{"formula": "RuAl(110)/Ti(0001) coincidence interface containing interstitial oxygen", "case": "most stable interstitial site, one solute atom per 1.26 nm², matched at 10:18 surface cells, rotated by 5.3°, Ti strained by -2.2% and -4.2%", "xc": "r2SCAN", "remark": "not checked against measurements; an idealized interface, with no sites tried inside the Ti; a lower, rearranged form isn't counted", "segregation energy from an interstitial site in bulk RuAl (negative if bound) [eV]": -3.54}
{"formula": "RP-structured Ca2SnO4", "case": "stress-free", "xc": "HSE06 on r2SCAN+rVV10 geometries", "remark": "not checked against measurements", "energy relative to 1 perovskite CaSnO3 + 1 rock-salt CaO [meV per formula unit]": 50.6}
{"formula": "bare TiSi2 (C54) (001)", "case": "reaction RuCp2 → C10H9Ru* + H* (by C-H scission, with further changes of bonds; RuCp2 = bis(cyclopentadienyl)ruthenium), 1.57 nm² cell", "xc": "optB88-vdW//r2SCAN+rVV10", "remark": "not checked against measurements; other bonds change too; the slab has a lower form", "reaction energy (from the separated reactants to the adsorbed products, with the surface annealed) [eV]": -2.99}
{"formula": "N–Al pair (neutral atoms, isolated)", "case": "lowest electronic state found, classical scattering by the repulsive part of the potential, by centre-of-mass energy", "xc": "scalar-relativistic MP2", "remark": "not checked against measurements", "momentum-transfer cross section (at 100 eV) [Å²]": 1.85, "momentum-transfer cross section (at 300 eV) [Å²]": 0.921, "momentum-transfer cross section (at 1000 eV) [Å²]": 0.391, "momentum-transfer cross section (at 3000 eV) [Å²]": 0.146}
{"formula": "silicon-I", "case": "interstitial hydrogen atom neighboring a substitutional selenium atom (H_i–Se_Si), charge +1, C3v symmetry, local vibrational mode: the highest of 2, mainly a stretch of Si-H", "xc": "r2SCAN", "share of the mode's kinetic energy (on the defect's H)": 0.97, "share of the mode's kinetic energy (on a Si 1.51 Å from the defect's H)": 0.03, "angle of the motion from a ⟨111⟩ direction (for the defect's H) [degrees]": 0}
{"formula": "layered hexagonal (held flat) Ga0.75Sc0.25N with In on 16.7% of the cation sites", "case": "stress-free, one quasi-random Ga28Sc12In8N48 cell", "xc": "r2SCAN+rVV10", "mean Bader charge of Ga [e]": 1.67, "mean Bader charge of In [e]": 1.62, "mean Bader charge of Sc [e]": 1.90, "mean Bader charge of N [e]": -1.72}
{"formula": "organosilicate glass (SiCOH) with one methyl group to each Si (modelled as Si22C22O33H66)", "case": "reaction Si-CH3 + H2O → Si-OH + CH4 of one molecule with one Si-CH3 bond, at one 1.83 Å bond picked for a low product, with the attacked Si bonded to 3 O and 1 C, and the leaving C to 3 H and 1 Si at angles of 108°, 111° and 113° to the bond, with the molecule beside it, before it reacts", "xc": "r2SCAN+rVV10", "remark": "the glass is a bond-switching model", "Bader charge of the attacked Si [e]": 3.16, "Bader charge of the leaving C [e]": -0.78, "Bader charge of the molecule's O [e]": -1.30, "Bader charge of the transferred H [e]": 0.62}
{"formula": "4H-silicon carbide", "case": "interstitial oxygen atom (O_i), 4H polytype, charge -2, C3v symmetry", "xc": "RPBE at r2SCAN's lattice", "remark": "further local modes may be missing", "mean distance from O to 4 Si neighbours (for the defect's O) [Å]": 1.797}
{"formula": "Br-doped stepped Ru(10-15) (one substitutional dopant in the top plane)", "case": "Br relaxes off the site", "xc": "r2SCAN+rVV10 on rescaled rev-vdW-DF2 geometries", "remark": "the same calculation in rev-vdW-DF2 missed its lab check on pure metals", "substitution energy (Br taken from gaseous HBr minus ½ H2, Ru returned to solid Ru) [eV]": -1.71, "segregation energy (from the like site 3.9 Å deep, negative if this site is favored) [eV]": -6.18}
{"formula": "hafnium silicate (HfSiO4)", "sg": "I4_1/amd", "case": "oxygen–hafnium divacancy (V_O–V_Hf), in its lowest form at each charge", "xc": "HSE06", "remark": "not checked against measurements", "change in formation energy at a hydrostatic volume change of -1.5% (charge 0) [meV]": 105, "change in formation energy at a hydrostatic volume change of +1.5% (charge 0) [meV]": -164, "change in formation energy at -2% biaxial strain in the (001) plane (charge 0) [meV]": -74, "change in formation energy at +2% biaxial strain in the (001) plane (charge 0) [meV]": -262, "change in formation energy at -1% strain under uniaxial stress along [100] in the most favourable orientation (charge 0) [meV]": -106, "change in formation energy at +1% strain under uniaxial stress along [100] in the most favourable orientation (charge 0) [meV]": -157}
{"formula": "hydrogenated amorphous silicon nitride (SiN:H) with 20% H (modelled as Si44N62H26)", "case": "one CO molecule, at one cell's bottleneck, in a ring of 6 Si and 6 N atoms, centred 0.84 Å from the nearest atom of the undisturbed glass, closest contact C to H 1.89 Å, at the transition state", "xc": "r2SCAN+rVV10", "remark": "the glass is a bond-switching model; for the intact gas, which may also react with the glass", "harmonic wavenumber of the guest with the glass held still (highest mode) [cm-1]": 1930, "harmonic wavenumber of the guest with the glass held still (2nd highest mode) [cm-1]": 430, "harmonic wavenumber of the guest with the glass held still (3rd highest mode) [cm-1]": 360, "harmonic wavenumber of the guest with the glass held still (4th highest mode) [cm-1]": 310, "harmonic wavenumber of the guest with the glass held still (5th highest mode) [cm-1]": 270}
{"formula": "a Si dangling bond (backed by two Si and one O) near the interface of Al2O3 on Si(001)", "case": "0.6 Å into the Si from interface 2, the lower (001) face of Si against Al2O3, total charge +1, reaction: Si-H + H on an anion → bare Si + H2", "xc": "HSE06", "remark": "one path at one site in one model; this method missed its lab check", "reverse barrier [eV]": 0.29}
{"formula": "the aqueous equilibrium [Ru(H2O)6]²⁺ + NH3 ⇌ [Ru(NH3)(H2O)5]²⁺ + H2O", "xc": "r2SCAN-D4/SMD//B3LYP-D4 with no outer waters", "remark": "the same calculation in ωB97M-V/SMD missed its lab check; the method's mean absolute error on like measurements is 8.8 log units", "log10 of the binding constant at 25 °C": 10.7}
{"formula": "atomic Co adsorbed on Co/Si-terminated CoSi(100)", "case": "1.17 nm² cell", "xc": "RPBE//rev-vdW-DF2", "remark": "not checked against measurements; lies above a mixture of thinner and denser layers in rev-vdW-DF2", "mean formation energy per adsorbate (17.9 per nm², against Co(s)) [eV]": 0.35}
{"formula": "S-doped GaAs (F-43m, 3.4×10²⁰ cm⁻³, 1.56% of As sites substituted)", "case": "periodic array of neutral dopants, at the undoped r2SCAN lattice, no spin-orbit coupling", "xc": "LAK on r2SCAN geometries", "remark": "not checked against measurements", "shift of the valence band edge on doping (aligned at the host's cores) [eV]": -0.035, "spectral weight kept by the valence band edge [%]": 98, "share of the valence band edge on S [%]": 0.5, "shift of the conduction band edge on doping (aligned at the host's cores) [eV]": -0.135, "spectral weight kept by the conduction band edge [%]": 76, "share of the conduction band edge on S [%]": 3.3}
{"formula": "IGZO (InGaZnO4)", "sg": "P2/m", "case": "oxygen-site nitrogen (N_O), with its cations ordered, on the O site with 2 Ga + 2 Zn neighbours at a mean 1.99 Å, net spin 1 μB at charge +2 and 2 μB at charge +1, in a metastable form at charge +1", "xc": "HSE06", "remark": "one charge is never the lowest (negative U); one charge would lose its carrier to a band; such values missed their lab check", "relaxation energy (charge +2, from the geometry of charge +1) [eV]": 0.99, "Huang Rhys factor (charge +2, from the geometry of charge +1)": 38, "effective phonon energy (charge +2, along the +2/+1 configuration coordinate) [meV]": 21, "effective phonon energy (charge +1, along the +2/+1 configuration coordinate) [meV]": 17, "emission width at 0 K (hole capture at charge +1) [eV]": 0.46}
{"formula": "gas-phase dissociative ionization e⁻ + Hf(OiPr)4 → Hf(OiPr)3 + OiPr⁺ (rearranged) + 2 e⁻", "xc": "PBE0-D3(BJ)//ωB97X-D3(BJ)", "remark": "not checked against measurements", "thermochemical threshold energy at 0 K [eV]": 10.66}
{"formula": "rock salt GaN with Er on 33.3% of the cation sites", "case": "stress-free, one quasi-random Ga32Er16N48 cell", "xc": "HSE06 on r2SCAN+rVV10 geometries", "remark": "not checked against measurements; 4f levels left out", "highest filled level relative to the wurtzite phase's (aligned at the anions) [eV]": 0.57, "lowest empty level relative to the wurtzite phase's (aligned at the anions) [eV]": 0.05}
{"formula": "neutral aqueous hydrolysis of Sn(OH)3–OSn(OH)3 (a cluster mimicking SnO2) at the Sn–O bond", "case": "no further explicit waters, etchant at 1 mol/L, hydrolysis", "xc": "r2SCAN-D4/SMD//B3LYP-D4", "remark": "this method missed its lab check; includes the metal's uptake of water; the metal may hold too few waters; forms with a further bridge, which can be much lower, were left out", "Gibbs energy of the reactant complex relative to the separated reactants (25 °C) [kJ/mol]": -18.6, "Gibbs energy of the transition state relative to the separated reactants (Sn-O breaks, 25 °C) [kJ/mol]": 18.6, "Gibbs energy of the product complex relative to the separated reactants (25 °C) [kJ/mol]": 13.9}
{"formula": "gaseous SnMeCl", "case": "name: chloro(methyl)tin", "xc": "ωB97M-V without VV10//ωB97X-D3(BJ)", "dipole moment [D]": 2.90}
{"formula": "the Al adatom on Al-terminated D023 Al3Zr(112)", "case": "ideal cut, lowest-energy termination", "xc": "PBEsol", "remark": "not checked against measurements", "effective formation energy (against the bulk, stoichiometric crystal at 300 °C) [eV]": 0.52}
{"formula": "aluminum phosphide (AlP)", "sg": "F-43m", "case": "interstitial helium at an intrinsic stacking fault on the (111) plane, charge 0", "xc": "PBEsol on rescaled r2SCAN geometries (VASP)", "remark": "not checked against measurements", "segregation energy (on the lowest site in the fault, negative if bound) [eV]": -0.188}
{"formula": "substitutional Ba_Pb at the 180° domain boundary on (100) in tetragonal PbTiO3", "case": "with a and b clamped to SrTiO3, charge 0, defect at (0, 0, 0) of the non-polar parent's cell, one defect per 65 Å² of wall", "xc": "HSE06 on r2SCAN+rVV10 geometries", "remark": "not checked against measurements", "binding energy to the wall (positive if they attract) [eV]": 0.184, "size of its energy difference between the two domains [eV]": 0.002}
{"formula": "palladium (Pd)", "sg": "Fm-3m", "case": "nitrogen hopping between interstitial positions", "xc": "RPBE + harmonic transition-state theory on rescaled r2SCAN geometries and vibrations", "remark": "the same calculation in r2SCAN missed its lab check on diffusivities; run without spin, though r2SCAN would give the crystal moments", "log10 of the diffusivity in m²/s (100 °C)": -18.4, "log10 of the diffusivity in m²/s (400 °C)": -13.1, "log10 of the diffusivity in m²/s (800 °C)": -10.7, "activation energy of diffusion (Arrhenius slope at 400 °C) [eV]": 0.87, "log10 of the diffusion prefactor D0 in m²/s (400 °C)": -6.6}
{"formula": "unsupported 8-cation-layer Hf0.5Zr0.5O2 (011) slab cleaved from the monoclinic P21/c phase", "case": "Hf and Zr in alternate planes, with 3 × (O replaced by 2 F) on each face per 38 Å² cell", "xc": "r2SCAN+rVV10", "remark": "not checked against measurements", "effective coordination number in cation layer 1 (counted from the face with the higher vacuum level)": 5.9, "effective coordination number in cation layer 2 (counted from the face with the higher vacuum level)": 6.8, "effective coordination number in cation layer 3 (counted from the face with the higher vacuum level)": 6.7, "effective coordination number in cation layer 4 (counted from the face with the higher vacuum level)": 6.8, "effective coordination number in cation layer 5 (counted from the face with the higher vacuum level)": 6.8, "effective coordination number in cation layer 6 (counted from the face with the higher vacuum level)": 6.6}
{"formula": "Ga,F-codoped polar orthorhombic ZrO2 (Pca2₁) with Ga on 3.12% of cation sites and F on 1.56% of anion sites", "case": "stress-free, one quasi-random Zr31GaO63F cell", "xc": "PBEsol", "mean static permittivity (at fixed strain)": 26.4, "static permittivity along the long axis a (at fixed strain)": 22.7, "static permittivity along b (at fixed strain)": 28.5, "static permittivity along the polar axis c (at fixed strain)": 28.1}
{"formula": "H-elimination step cyclo[C(CHCH3)CHCHCHCHCH]* → cyclo[C(CHCH2)CHCHCHCHCH]* + H* on an Mo(111) slab", "xc": "r2SCAN+rVV10//rev-vdW-DF2", "remark": "not checked against measurements", "reaction energy (each species adsorbed separately) [eV]": -0.44}
{"formula": "aluminum nitride (AlN)", "sg": "P6_3mc", "case": "inversion boundary (IDB* model) with (10-10) boundary plane, with 10×10²⁰ free electrons per cm³", "xc": "LDA on r2SCAN geometries", "remark": "not checked against measurements", "fault energy [mJ/m²]": 262}
{"formula": "amorphous InZnO_x (In/Zn = 1/1)", "case": "Zn atom (bonded to 4 O; 2.66 Å from the defect) at interstitial H (charge +1; as a hydroxyl; nearest metals Zn at 2.5 Å, Zn at 2.6 Å, Zn at 2.6 Å, Zn at 2.7 Å and Zn at 2.7 Å)", "xc": "HSE06 on r2SCAN geometries", "remark": "such values missed their lab check; a learned potential made the glass; the structure isn't a minimum in HSE06; includes a lasting rearrangement of the glass", "quadrupole coupling C_Q of ⁶⁷Zn [MHz]": 31.3}
{"formula": "monoclinic zirconium dioxide", "sg": "P2_1/c", "case": "zirconium monovacancy (V_Zr), net spin 0 μB at charge -2 and 1 μB at charge -3, in a metastable form at charge -3", "xc": "HISS", "remark": "one charge is never the lowest (negative U); a lower electronic state was found; the carrier changes its orbital on the way; one vibration describes it poorly; from an extrapolated curve; such barriers missed their lab check, and real ones can be far lower", "Marcus capture barrier (electron capture at charge -2) [eV]": 0.08}
{"formula": "LaF3(0001)", "case": "reaction La* + 3 F* + 2 CH3OH(g) → La vacancy + LaF(OCH3)2(g) + 2 HF(g) at a top La atom (originally bonded to 9 F), 1.33 nm² cell", "xc": "rev-vdW-DF2//r2SCAN+rVV10", "remark": "r2SCAN+rVV10 missed its lab check on which materials etch", "overall reaction energy per atom removed [eV]": 6.55}
{"formula": "sublimation Cu3(C5H7N2)3(s) → Cu3(C5H7N2)3(g) (C5H7N2 has SMILES Cc1cc(C)[n-]n1)", "case": "molecular crystal, space group P-1, 2 formula units per primitive cell", "xc": "r2SCAN+rVV10//rev-vdW-DF2", "remark": "the same calculation in rev-vdW-DF2 missed its lab check on differences between like compounds", "static sublimation energy (no vibrations) [kJ/mol]": 207.6, "sublimation enthalpy at 298 K (estimated as the static energy minus 2RT) [kJ/mol]": 202.6}